Formula  Symmetry  System  Method  Remark  E_vac − E_VBM [eV]
W2SeTe3  Cm  sheet, 4 layers  HSE06  doubtful  4.16
Ga₂Si₂O₇ (010)  No. 14  9.4 Å film  r2SCAN+D3(BJ)  -  8.11
InGeTe₃  -  2D slab  rSCAN  -  5.60
Sn₂HfF₈  No. 12  2D slab, 2 layers  HISS  -  7.55
CdZn₃S₂Te₂ (112̄0)  No. 156  10.3 Å film  LDA  -  5.56
KCd₂Zn₂As₃ (112̄0)  No. 166  10.5 Å film  HSE12  -  4.46
CaMoO₄ (110)  No. 141  10.4 Å film  r2SCAN  -  7.97
PbAl₂TiO₆ (001)  No. 15  8.3 Å film  HSE06  -  6.66
InNbO₃  -  2D slab  PBEsol  -  5.52
MgZn₃SSe₃ (112̄0)  No. 156  9.9 Å film  r2SCAN  -  6.17
In₂AsSb (110)  No. 122  13.4 Å film  LDA  -  4.87
HCdOF  -  (010) surface slab, about 11 Å thick (on the ordered crystal's own axes), with Br for the outermost F  PBEsol  -  6.38
Ba₃Se₂Po (101̄0)  No. 164  16.4 Å film  r2SCAN+D3(BJ)-ATM  -  3.98
AlNbO₄ (010)  No. 15  10.1 Å film  r2SCAN  -  7.25
Zn₂NI (100)  No. 62  9.5 Å film  HISS  -  6.79
Cu2MnSiS4  I-42m  (100) surface, 5.3 Å film  r2SCAN  -  5.45
KAuI₄ (001)  No. 14  20.3 Å film  PBEsol  -  5.47
Al₂BP₂As (112̄0)  No. 156  3.7 Å film  TM  -  5.65
Zr4S7Se  Cm  sheet, 3 layers  LDA  -  6.41
WSSe  No. 51  2D slab, 4 layers  rev-vdW-DF2  -  5.07
SrPbSe₂ (112̄0)  No. 166  8.7 Å film  LDA  -  4.52
ScIn₂N₃ (010)  No. 71  11.6 Å film  HSE06  -  4.52
MgMn₂F₆ (0001)  No. 148  20.3 Å film  PBEsol  doubtful: the cell's symmetry or starting geometry may have kept it from a lower structure  6.26
HgZn₂S₃ (112̄0)  No. 160  3.9 Å film  PBEsol  -  6.00